[PBE] LiInCl4 in No. 166, under 6 GPa pressure: lowest optical phonon at the zone centre (negative if imaginary) = -62.12 cm⁻¹
[PBEsol] HfV3O8 in No. 47, (001) in-plane biaxial strain of +3% (remark: doubtful): density of states within about 0.4 eV of the Fermi level = 0.578 states/eV per atom, spin polarisation near the Fermi level = 97.63 %, energy relative to the unstrained cell = 30.78 meV/atom
[r2SCAN] BiVBr6, two-dimensional structure (remark: doubtful: the run may have ended in a false, metastable or unconverged electronic or spin state): work function = 6.30 eV
[WC] PbBi in No. 187 (remark: doubtful: it includes the strain energy of another functional's geometry): energy of formation = 0.04 eV/atom
[PET-MAD-S 1.6 (machine-learned potential)] Y2PCl3 in No. 123: bulk modulus = 58 GPa
[SevenNet-l3i5+D3(BJ) (machine-learned potential)] BaGaBO3Cl2 in No. 176: elastic constant C44 = 7.65 GPa, Poisson's ratio (Hill average) = 0.308, longitudinal speed of sound in a polycrystal = 4.053 km/s, transverse speed of sound in a polycrystal = 2.135 km/s, elastic Debye temperature = 277.7 K
[PBE+U] Pb4Mn2O7 in No. 64: net moment = 0.61 μB/atom
[GW (G0W0 from PBE)] Al3PAsSb in No. 44: calculated band gap = 1.77 eV
[PBE] SnPb2SiGe4 in No. 38, (010) in-plane biaxial strain of -0.75%: energy relative to the unstrained cell = 0.933 meV/atom, mean in-plane stress, positive in tension = -0.693 GPa
[PBE+D3(BJ)] MgAl2SnO6 in No. 164, (0001) in-plane biaxial strain of -3%: strain normal to the (0001) plane = 3.678 %
[PET-OMat-S (machine-learned potential)] rock-salt LaS, (001) in-plane biaxial strain of +2%: lowest optical phonon at the zone centre (negative if imaginary) = 225.2 cm⁻¹
[PBE] rock-salt ZrAs: bulk modulus = 119 GPa
[HSE06@PBE] zinc-blende GaN: calculated smallest direct gap = 2.749 eV; vs observed: band gap = 3.28 eV (zincblende)
[PET-OMat-S (machine-learned potential)] MnNiSb6 in No. 12: volume = 24.7 Å³/atom
[PET-MAD-S 1.6 (machine-learned potential)] In5GaN6 in Cm: volume = 14.8 Å³/atom
[MACE-MPA-0 (machine-learned potential)] Sr2Zr2Ni3O8 in No. 139: volume = 13.3 Å³/atom